Calculated properties

In6PAs3Sb2 (P-4m2) | r²SCAN (remark: without LO-TO splitting) | highest-frequency Γ mode without LO–TO splitting 290 cm⁻¹
Rh2Mg2P (P4/mbm, #127) | GGA-PBEsol (remark: without LO-TO splitting) | highest-frequency Γ mode without LO–TO splitting 410 cm⁻¹